First-principles data

Within GGA-PBEsol, wurtzite GaN with 16.7% Sc on the cation sublattice ((0001) thin film under -2% biaxial strain, one quasirandom Ga$_{40}$Sc$_{8}$N$_{48}$ supercell) (remark: not checked against measurements) is found to have a longitudinal wave velocity along the c axis at constant electric displacement of 7.74 km s⁻¹. Within r²SCAN, wurtzite AlN with 8.33% Y on the cation sublattice ((0001) thin film under +3% biaxial strain, one quasirandom Al$_{44}$Y$_{4}$N$_{48}$ supercell) (remark: not checked against measurements) is found to have a longitudinal wave velocity along the c axis at constant electric displacement of 9.61 km s⁻¹. Within r2SCAN+rVV10, wurtzite Al$_{0.75}$Sc$_{0.25}$N with 16.7% La on the cation sublattice ((0001) thin film under -3% biaxial strain, one quasirandom Al$_{28}$Sc$_{12}$La$_{8}$N$_{48}$ supercell) (remark: not checked against measurements) is found to have a longitudinal wave velocity along the c axis at constant electric displacement of 7.99 km s⁻¹. wurtzite AlN with 33.3% Y on the cation sublattice ((0001) thin film under 0% biaxial strain, one quasirandom Al$_{32}$Y$_{16}$N$_{48}$ supercell) was studied in LDA (remark: not checked against measurements), where its longitudinal wave velocity along the c axis at constant electric displacement equals 7.88 km s⁻¹. Ca/Si co-substituted wurtzite AlN with cation-site fractions of 8.33% Ca and 8.33% Si ((0001) thin film under +1% biaxial strain, one quasirandom Al$_{40}$Ca$_{4}$Si$_{4}$N$_{48}$ supercell) was studied in LDA (remark: not checked against measurements), where its longitudinal wave velocity along the c axis at constant electric displacement equals 10.09 km s⁻¹. wurtzite AlN with 33.3% Gd on the cation sublattice ((0001) thin film under +1% biaxial strain, one quasirandom Al$_{32}$Gd$_{16}$N$_{48}$ supercell) was studied in r2SCAN+rVV10 (remark: not checked against measurements), where its longitudinal wave velocity along the c axis at constant electric displacement equals 6.90 km s⁻¹. Within LDA, Ca/Ti co-substituted wurtzite AlN with cation-site fractions of 4.17% Ca and 4.17% Ti (fully relaxed, single Al$_{44}$Ca$_{2}$Ti$_{2}$N$_{48}$ SQS) is found to have a longitudinal wave velocity along the c axis at constant electric displacement of 10.28 km s⁻¹. Within HSE, wurtzite Al0.67Sc0.33N with Ge on 18.8% of the cation sites and compensating vacancies on 6.25% of the cation sites (stress-free, one quasi-random Al20Sc16Ge9N48 cell) is found to have a longitudinal wave velocity along the c axis at constant electric displacement of 7.82 km s⁻¹. wurtzite AlN with Sc on 41.7% of the cation sites ((0001) film at -3% biaxial strain, one quasi-random Al28Sc20N48 cell) was studied in GGA-PBEsol (remark: not checked against measurements), where its longitudinal wave velocity along the c axis at constant electric displacement equals 8.66 km s⁻¹. wurtzite AlN with Mg on 12.5% of the cation sites and Hf on 12.5% of the cation sites, with the dopants filling whole columns along c (stress-free, Al36Mg6Hf6N48 cell) was studied in r²SCAN, where its longitudinal wave velocity along the c axis at constant electric displacement equals 8.59 km s⁻¹. cation-deficient wurtzite ZnO with 2.08% of cation sites vacant to compensate Si on 2.08% of cation sites (fully relaxed, single Zn$_{46}$SiO$_{48}$ SQS) was studied in HSE (remark: not checked against measurements), where its longitudinal wave velocity along the c axis at constant electric displacement equals 6.33 km s⁻¹. wurtzite-type Al$_{0.75}$Sc$_{0.25}$N containing 8.33 at.% substitutional arsenic on an anion basis (fully relaxed, single Al$_{36}$Sc$_{12}$N$_{44}$As$_{4}$ SQS) was studied in r²SCAN, where its longitudinal wave velocity along the c axis at constant electric displacement equals 8.96 km s⁻¹. Within r2SCAN+rVV10, wurtzite Al0.83Sc0.17N with Lu on 4.17% of the cation sites (stress-free, one quasi-random Al38Sc8Lu2N48 cell) is found to have a longitudinal wave velocity along the c axis at constant electric displacement of 9.17 km s⁻¹. wurtzite Ga$_{0.75}$Sc$_{0.25}$N with 12.5% In on the cation sublattice (fully relaxed, single Ga$_{30}$Sc$_{12}$In$_{6}$N$_{48}$ SQS) was studied in r²SCAN (remark: not checked against measurements), where its longitudinal wave velocity along the c axis at constant electric displacement equals 7.02 km s⁻¹. Within r²SCAN, wurtzite GaN with Zn on 16.7% of the cation sites and Hf on 16.7% of the cation sites ((0001) film at 0% biaxial strain, one quasi-random Ga32Zn8Hf8N48 cell) (remark: not checked against measurements) is found to have a longitudinal wave velocity along the c axis at constant electric displacement of 6.48 km s⁻¹. Within r²SCAN, wurtzite AlN with Mg and Zr substituting for 25% and 25% of all cations, respectively, and successively filling neighboring (0001) planes (σ = 0, Al$_{24}$Mg$_{12}$Zr$_{12}$N$_{48}$ supercell) is found to have a longitudinal wave velocity along the c axis at constant electric displacement of 8.20 km s⁻¹. Li/V co-substituted wurtzite AlN with cation-site fractions of 16.7% Li and 16.7% V (fully relaxed, single Al$_{32}$Li$_{8}$V$_{8}$N$_{48}$ SQS) was studied in HSE (remark: only r2SCAN+rVV10 found the lowest electronic state), where its longitudinal wave velocity along the c axis at constant electric displacement equals 8.07 km s⁻¹. Within LDA, wurtzite AlN with Zn on 8.33% of the cation sites and Si on 8.33% of the cation sites ((0001) film at -3% biaxial strain, one quasi-random Al40Zn4Si4N48 cell) (remark: not checked against measurements) is found to have a longitudinal wave velocity along the c axis at constant electric displacement of 11.18 km s⁻¹. Zn/Ti co-substituted wurtzite AlN with cation-site fractions of 8.33% Zn and 8.33% Ti (fully relaxed, single Al$_{40}$Zn$_{4}$Ti$_{4}$N$_{48}$ SQS) was studied in HSE, where its longitudinal wave velocity along the c axis at constant electric displacement equals 9.99 km s⁻¹. Within r²SCAN, Ca/Hf co-substituted wurtzite AlN with cation-site fractions of 16.7% Ca and 16.7% Hf ((0001) thin film under -2% biaxial strain, one quasirandom Al$_{32}$Ca$_{8}$Hf$_{8}$N$_{48}$ supercell) (remark: not checked against measurements) is found to have a longitudinal wave velocity along the c axis at constant electric displacement of 7.65 km s⁻¹. Within LDA, wurtzite AlN with 41.7% In on the cation sublattice (fully relaxed, single Al$_{28}$In$_{20}$N$_{48}$ SQS) is found to have a longitudinal wave velocity along the c axis at constant electric displacement of 7.95 km s⁻¹. Within r2SCAN+rVV10, Zn/Zr co-substituted wurtzite GaN with cation-site fractions of 16.7% Zn and 16.7% Zr ((0001) thin film under +2% biaxial strain, one quasirandom Ga$_{32}$Zn$_{8}$Zr$_{8}$N$_{48}$ supercell) (remark: not checked against measurements) is found to have a longitudinal wave velocity along the c axis at constant electric displacement of 6.80 km s⁻¹. Zn/Hf co-substituted wurtzite GaN with cation-site fractions of 25% Zn and 25% Hf (fully relaxed, single Ga$_{24}$Zn$_{12}$Hf$_{12}$N$_{48}$ SQS) was studied in HSE (remark: not checked against measurements), where its longitudinal wave velocity along the c axis at constant electric displacement equals 5.78 km s⁻¹. Within LDA, wurtzite Al0.67Sc0.33N with Ga on 16.7% of the cation sites (stress-free, one quasi-random Al24Sc16Ga8N48 cell) is found to have a longitudinal wave velocity along the c axis at constant electric displacement of 8.05 km s⁻¹.